Task: estimate the transition-state theory on HSE06-D3(BJ)//r²SCAN+rVV10 result for the reaction O-H* + Ru(acac)3 → O-Ru(acac)2* + Hacac (Ru(acac)3 = tris(acetylacetonato)ruthenium) at a full inhibitor layer of bis(dimethylamino)dimethylsilane (bound by SiMe2(NMe2)2 + H* → SiC4H12N* + C2H7N; 0.7 per nm²) on methylated amorphous SiO2 (a model of SiOCH), with 2.8 Si-CH3 and 1.4 OH per nm² (1.45 nm² cell, gas at 10 Pa) (remark: not checked against measurements; crowded by its periodic images; one patch of a glass that a learned potential made; the slab may have a lower form; with estimated vibrations).
Answer: log10 of the site-normalised net rate (s⁻¹) at 150 °C, parallel reactions not considered -23.9, log10 of the site-normalised net rate (s⁻¹) at 250 °C, parallel reactions not considered -20.3 and log10 of the site-normalised net rate (s⁻¹) at 350 °C, parallel reactions not considered -17.8

Task: estimate the transition-state theory on optB88-vdW//r²SCAN+rVV10 result for the reaction Ru(tmm)(CO)3 → C7H5O3Ru* + H* (by C-H scission; Ru(tmm)(CO)3 = tricarbonyl(trimethylenemethane)ruthenium) at a full inhibitor layer of 1,3-dimethylimidazol-2-ylidene (bound by IMe → C5H7N2* + ½ H2; 3.8 per nm²), less one molecule per cell, on bare Ru(0001) (1.57 nm² cell, gas at 10 Pa) (remark: not checked against measurements; assumes that the H is carried off; from a constrained structure, not a true saddle; the top may be a constrained point on the way into the layer; with estimated vibrations).
Answer: log10 of the site-normalised net rate (s⁻¹) at 150 °C, parallel reactions not considered -3.4, log10 of the site-normalised net rate (s⁻¹) at 250 °C, parallel reactions not considered -3.0 and log10 of the site-normalised net rate (s⁻¹) at 350 °C, parallel reactions not considered -2.7